Calculated properties

Calculations on Sc6Ni3Zn3BC2 (C2/m, No. 12) with DFT-PBEsol yield a density of states within about 0.4 eV of the Fermi level of 0.728 states/eV per atom.

Calculations on In2HfC (P6_3/mmc, No. 194) with PET-OMAD-S (machine-learned potential) (remark: doubtful: it relaxed to a cell whose proportions differ from the given one's by over 8%; without LO-TO splitting) yield a highest zone-center phonon of 517 cm⁻¹.

With SevenNet-l3i5 (machine-learned potential), we obtain for BaPbCoGe2 (I4mm, No. 107) a lowest optical phonon at the zone centre (negative if imaginary) of 55.61 cm⁻¹.

With DFT-r2SCAN, we obtain for Ba2CoZnO2S2 (P3m1, No. 156) a lattice constant a of 4.052 Å, a lattice constant c of 11.90 Å, a density of 4.861 g/cm³, a mean distance to the nearest neighbour of 2.173 Å, a shortest distance from O to its first shell of neighbours of 1.844 Å and a longest distance from O to its first shell of neighbours of 1.885 Å.

With WC, we obtain for Ba2Ag3Se2Te2 (I4/mmm) a calculated band gap of 0.00 eV.

Calculations on Ca2Ga2O5 (Ima2, No. 46) ((001)-plane biaxial strain: +1%) with PET-OMat-S (machine-learned potential) yield an energy relative to the unstrained cell of 1.878 meV/atom and a mean in-plane stress, positive in tension of 2.417 GPa.

With OFR2, we obtain for MnP-type nickel monogermanide a density of states within about 0.2 eV of the Fermi level of 0.319 states/eV per atom.

Calculations on Ti2ZnO (Cmcm, No. 63) with DFT-PBEsol yield a density of states within about 0.2 eV of the Fermi level of 0.718 states/eV per atom.

With DFT-HSE06, we obtain for Sc2Ti2WAl3 (I-4m2, No. 119) a formation energy of -0.33 eV per atom.

With LAK, we obtain for PbGe2SeTe2 (Immm, No. 71) a calculated band gap of 0.50 eV.

With HSE06+D3, we obtain for H8TiN2F6 (P-3m1, No. 164) a calculated band gap of 7.20 eV.

Calculations on KNbS3 (Amm2) (-1.2% uniaxial strain along [001]) with DFT-PBEsol (remark: doubtful: the k-mesh, or the interpolation on it, may be too coarse) yield an energy relative to the unstrained cell of 0.482 meV/atom.

Calculations on Lu2Pd3ZnSi4 (P-4m2, No. 115) with DFT-HSE06 yield a bulk modulus of 134 GPa.

Calculations on Ge7Si4C3 (R3m) (+2.4% biaxial strain in the (0001) plane) with PET-OMat-S (machine-learned potential) yield a volume of 18.2 Å³ per atom.

Calculations on C38-type manganese aluminum germanide (uniaxial strain ∥ [100]: +1%) with TASK yield a magnetic moment of 0.99 μB per atom. In the lab, unstrained MnAlGe (Cu2Sb type, P4/nmm) shows a saturation moment per atom of 0.567 μB (spontaneous moment).

With DFT-r2SCAN, we obtain for Hf3Ta2Co2 (C2/m, No. 12) a volume of 17.4 Å³ per atom.

With SevenNet-l3i5 (machine-learned potential), we obtain for LaPb2 (Cmmm, No. 65) (remark: doubtful: it relaxed to a cell whose proportions differ from the given one's by over 8%) a formation energy of -0.54 eV per atom. In the lab, LaPb2 (phase not stated) shows a formation enthalpy of -180.8 kJ/mol (direct isoperibol calorimetry).

Calculations on KV2S2O (P4/mmm, No. 123) with HSE03 yield a calculated band gap of 0.00 eV.

Calculations on SiSn (P63mc) with PET-OMat-S (machine-learned potential) yield an energy relative to the P3m1 structure of 1.41 meV/atom.

Calculations on Hg3ZnSe2Te2 (Pmm2, No. 25) with DFT-PBEsol yield a volume of 29.8 Å³ per atom.

Calculations on CdHgSSe (Pmm2, No. 25) with PBE0 yield a calculated band gap of 1.54 eV.

With DFT (LDA), we obtain for Ca4S3 (R-3m, No. 166) a lowest optical phonon at the zone centre (negative if imaginary) of 76.53 cm⁻¹.

With DFT-r2SCAN, we obtain for HfZr2S2Te3Se (Cm) (Cm order with 38% unlike pairs) (remark: doubtful: it includes the strain energy of another functional's geometry) an energy relative to the Cm order with 44% unlike pairs of -5.194 meV/atom.

With PET-OMat-S (machine-learned potential), we obtain for NbRuCoGa (F-43m, No. 216) a volume of 14.3 Å³ per atom.